The Ag-F pair (Ag on Cu's site and F on Cu's site) in Cu (space group Fm-3m) (108-site supercell, 3.02 Å apart, on lattice sites 3.57 Å apart, sharing 4 host neighbours) was studied in DFT-r2SCAN, where its change in relaxation volume upon pair formation equals 0.6 Å3, its maximum host-atom displacement equals 0.12 Å, its q_Bader(Ag) equals -0.18 e, its shortest silver-copper distance equals 2.59 Å, its offset Δr(Ag) from the lattice site equals 0.01 Å and its q_Bader(F) equals -0.75 e.